First-principles data

gas-phase formation of BHCl2 and SiHCl3 from BCl3 and SiH2Cl2 via ligand exchange by ωB97X-D3(BJ) -> B-H distance (new bond in the first product) 1.19 Å, B-H Mayer bond order (new bond in the first product) 0.98, Hirshfeld charge on the B in the first product 0.16 e, Si-Cl distance (new bond in the second product) 2.03 Å, Si-Cl Mayer bond order (new bond in the second product) 1.22, Hirshfeld charge on the Si in the second product 0.35 e
gaseous BHMe⁺, singlet, cation of: hydrido(methyl)boron by ωB97X-D3(BJ) -> B-H distance (center to ligand) 1.176 Å, B-C distance 1.461 Å, C-B-H angle 180 degrees